At the LAK + Landauer transport level, Ni substituting for Ti at the (011) twin boundary in C54 TiSi2 (0.88 solute atoms per nm², with a the shortest axis and c the longest) (remark: the same calculation in r2SCAN missed its lab check on pure metals' clean boundaries; may not be converged) shows a solute-induced increase in specific grain boundary resistance of 0.427 fΩ m², a resistance-area product of 1.24 fΩ m², a ⟨R⟩, average electron reflection probability of 43.3 % and a Landauer G/A of 0.3490 ×10¹⁵ S/m².

According to ωB97X-D3(BJ), gaseous Ru(cod)(CO) (name: carbonyl(1,5-cyclooctadiene)ruthenium) has a shortest center-to-ligand Ru-C distance of 1.897 angstrom, a center-to-ligand d_max(Ru–C) of 2.181 angstrom and a C-Ru-cod angle of 131 degrees.

According to r2SCAN, a pair made of O in an interstitial position and O in an interstitial position (O(i)–O(i)) in diamond-cubic Ge [Fd-3m] (at the measured lattice, charge 0) (remark: such values missed their lab check; one k-point can split like atoms by about 0.3 eV) has a defect-induced change in the 2p binding energy of one germanium atom 1.2 Å from the center of the defect (initial-state model, relative to the perfect crystal) of -0.45 eV, a defect-induced change in the 2p binding energy of one germanium atom 2.0 Å from the center of the defect (initial-state model, relative to the perfect crystal) of -0.13 eV, an initial-state Ge 2p core-level binding energy shift relative to the pristine crystal, averaged over 2 atoms at 3.1 Å from the defect center (lower value of 2 inequivalent site types at that distance) of -0.19 eV, an initial-state ΔE_B(Ge 2p) w.r.t. perfect crystal (one atom at r = 3.1 Å from defect center, higher-valued of 2 site types at this r) of -0.06 eV, a Ge 2p core-electron binding energy shift ΔCEBE referenced to defect-free bulk (initial-state model, mean of 2 atoms at a distance of 3.4 Å from the defect centre) of -0.04 eV and a defect-induced change in the 2p binding energy of one germanium atom 3.7 Å from the center of the defect (initial-state model, relative to the perfect crystal) of -0.27 eV.

At the HSE06 level, Ti in an interstitial position (Ti(i)) in beta-N4Si3 (with the pure elements as reservoirs) (remark: a lower state may be missing; a hybrid suits this metal reservoir poorly; not checked against measurements) shows a formation energy for E_F in the middle of the band gap of 2.29 eV, a q minimizing the formation energy E_f(q) at E_F = E_g/2 above the VBM of 1 e, a formation energy E_f of the defect with charge +2 for a Fermi level at the top of the valence band of -3.38 eV, a formation energy E_f of the defect with charge +1 for a Fermi level at the top of the valence band of -0.59 eV, a formation energy E_f of the defect with charge 0 for a Fermi level at the top of the valence band of 4.43 eV and a formation energy E_f of the defect with charge -1 for a Fermi level at the top of the valence band of 9.86 eV.

According to optB88-vdW//r²SCAN+rVV10, the reaction O-[C3H9Si]* + Hf(NEtMe)4 → O-Hf(NEtMe)3* + [C3H9Si]NEtMe (Hf(NEtMe)4 = tetrakis(ethylmethylamido)hafnium) at a full inhibitor layer of (dimethylamino)trimethylsilane (bound by SiMe3(NMe2) + H* → SiC3H9* + C2H7N; 2.8 per nm²) on amorphous SiO2 with 4.1 OH/nm² (1.45 nm² cell) (remark: not checked against measurements; a higher saddle may lie on the way; from a constrained structure, not a true saddle; one patch of a glass that a learned potential made; the slab has a lower form) has a transition-state energy referenced to the reactants at infinite separation of 1.60 eV and an activation barrier from the adsorbed state of 2.67 eV.

At the transition-state theory on r²SCAN+rVV10 level, the reaction Cl* + Ge2H6 → H* + GeH2(GeH3)Cl on Si(100)-(2×1), with one Cl on each dimer atom (1.18 nm² cell, gas at 10 Pa) (remark: this method missed its lab check on sticking probabilities) shows a k_B T² d ln k/dT for the reaction from the adsorbed state at 250 °C of 1.55 eV, a log10 of the prefactor of the reaction from the adsorbed state in s⁻¹ at 250 °C of 11.4, a base-10 logarithm of the unimolecular rate constant from the adsorbed state in s⁻¹ at 250 °C of -3.5, a base-10 logarithm of the reverse rate coefficient in s⁻¹ at 250 °C of 1.5 and a log10 of the fraction of impinging molecules that react at 250 °C of -17.5.

At the LAK on r²SCAN geometries level, an H atom (of a hydroxyl; nearest O at 0.976 and 2.15 Å; its O has Ga at 1.94 Å (which has 4 O), In at 2.29 Å (5 O), In at 2.59 Å (6 O)) at an O vacancy holding two H (charge +2; as one H on metal and a hydroxyl; the missing O was bonded to 2 In, 1 Ga and 1 Zn; nearest metals Ga at 1.9 Å, Zn at 2.1 Å, In at 2.3 Å, In at 2.5 Å and Zn at 3.3 Å) in InGaZnO4 (amorphous, quench rate = 3 K/ps) (remark: such values missed their lab check, which had only other elements; a learned potential made the glass) shows a C_Q(²H) of 0.264 MHz and a quadrupole asymmetry parameter η of 0.06.

At the ωB97X-D3(BJ) level, the reactant complex of the gas-phase ligand exchange Cu(acac)2 + AlH3 → CuH(acac) + AlH2(acac) (doublet; acac: acetylacetonate) shows an Al–O distance (bond formed in the reaction) of 1.91 angstrom and a Mayer bond order of the new Al–O bond made by the reaction of 0.48.